Computed values

compound, space group, case, functional, remark, result
Cs2 Te3, Immm, "neutral missing Te atom (4-fold site), supercell size: 35 atoms", mTASK, "doubtful: the moment doesn't fit the electron count, so bands are partly filled on this k-mesh", net spin magnetic moment per cell 1.136 Bohr magnetons; largest on-site spin moment 0.068 Bohr magnetons
ordered K0.8Na0.2At, R-3m, "Se at the At position (site 2 of 3), 1/15 substitution", r²SCAN, -, net spin magnetic moment per cell 1 Bohr magnetons; largest on-site spin moment 0.819 Bohr magnetons
B1 C4 N4 Rb1, I41/a, "neutral C-on-B antisite defect, supercell size: 40 atoms", vdW-DF-cx, -, net spin magnetic moment per cell 1 Bohr magnetons; largest on-site spin moment 0.071 Bohr magnetons
M-type LuTaO4, C2/c, "Al substituting for Ta, 1 in 4", PBEsol+SOC, -, net spin magnetic moment per cell 1.988 Bohr magnetons; largest on-site spin moment 0.484 Bohr magnetons; maximum absolute site-resolved orbital moment m_orb 0.027 Bohr magnetons
ordered Mg0.2Cd0.8Te, R3m, "Sb at the Te position (site 4 of 5), 1/20 substitution", r²SCAN, "doubtful: the moment doesn't fit the electron count, so bands are partly filled on this k-mesh", net spin magnetic moment per cell 0.778 Bohr magnetons; largest on-site spin moment 0.217 Bohr magnetons
O4 W1 Zn1, P2/c, "Si at the W position, 1/4 substitution", GGA-PBEsol, -, net spin magnetic moment per cell 2 Bohr magnetons; largest on-site spin moment 0.517 Bohr magnetons
Ag2 Ca1 S4 Sn1, I-42m, "N at the S position, 1/16 substitution", r2SCAN+rVV10, -, net spin magnetic moment per cell 1 Bohr magnetons; largest on-site spin moment 0.477 Bohr magnetons
rhombohedral Sb2Te3, R-3m, "Ni substituting for Sb, 1 in 14", r2SCAN+rVV10, "doubtful: the moment doesn't fit the electron count, so bands are partly filled on this k-mesh", net spin magnetic moment per cell 1.746 Bohr magnetons; largest on-site spin moment 1.188 Bohr magnetons
ordered inverse spinel Zn2TiO4, -, "vanadium at the Ti position, 1/4 substitution", r²SCAN, -, net spin magnetic moment per cell 1 Bohr magnetons; largest on-site spin moment 0.851 Bohr magnetons
As1 Cs1 Mn1, P4/nmm, "neutral missing Cs atom, supercell size: 24 atoms", GGA-PBEsol, -, net spin magnetic moment per cell 0.000 Bohr magnetons; largest on-site spin moment 3.262 Bohr magnetons
SnGeO4, Cmmm, "As substituting for O (next to 2 Ge and 1 Sn), 1 in 16", r2SCAN+D3(BJ), -, net spin magnetic moment per cell 1 Bohr magnetons; largest on-site spin moment 0.442 Bohr magnetons
Ga6PSb5, P3m1, "neutral Sb vacancy (site 1 of 5), 36-atom cell", r2SCAN+rVV10, "doubtful: the moment doesn't fit the electron count, so bands are partly filled on this k-mesh", net spin magnetic moment per cell 0.755 Bohr magnetons; largest on-site spin moment 0.094 Bohr magnetons
In7GaTe2Se6, P3m1, "neutral Ga-on-Se antisite (site 6 of 6), 48-atom cell", DFT-LDA, doubtful, net spin magnetic moment per cell 0.220 Bohr magnetons; largest on-site spin moment 0.064 Bohr magnetons
SrAgTeF, P4/nmm, "Bi substituting for Te, 1 in 8", WC, doubtful, net spin magnetic moment per cell 0.305 Bohr magnetons; largest on-site spin moment 0.108 Bohr magnetons
As1 Au2 Bi1 Cs4, Amm2, "Ge at the Bi position, 1/4 substitution", SOGGA, -, net spin magnetic moment per cell 1 Bohr magnetons; largest on-site spin moment 0.181 Bohr magnetons
bridgmanite (MgSiO3), -, "Fe at the Mg position, 1/8 substitution", r²SCAN, -, net spin magnetic moment per cell 4 Bohr magnetons; largest on-site spin moment 3.509 Bohr magnetons